the reaction MoOCl4* → MoOCl3* + Cl* on Si-terminated Mo3Si(110) precovered with 14.8 O per nm², 1.35 nm² cell / r2SCAN+rVV10//rev-vdW-DF2 (remark: the same calculation in rev-vdW-DF2 missed its lab check on clean surfaces' barriers; the layer has a lower arrangement that the search missed; the surface itself rearranges; the layer rearranges into a higher form than its reference, and a lower one may exist; any barrier to entering the layer is left out) / apparent activation barrier, referenced to the gas-phase reactant: -0.60 eV
the reaction Rh(acac)(cod)* → Rh(cyclo[CH2CH2CHCHCH2CHCHCH])(acac)* + H* on Rh(111) precovered with 23.5 B per nm², 1.57 nm² cell, acac: acetylacetonate, cod: 1,5-cyclooctadiene / RPBE//rev-vdW-DF2 (remark: the layer has a lower arrangement that the search missed; the surface itself rearranges; the search may have missed a lower arrangement of the layer) / apparent activation barrier, referenced to the gas-phase reactant: 1.81 eV